{"formula": "monoclinic Al₃Mg₅", "sg": "C2, No. 5", "xc": "PET-OMat-S (machine-learned potential)", "volume [A^3/atom]": 20}
{"formula": "rhombohedral GeSi₃", "sg": "R3m, No. 160", "case": "+1.5% biaxial strain in the (0001) plane", "xc": "GFN1-xTB (tight binding)", "volume [A^3/atom]": 23}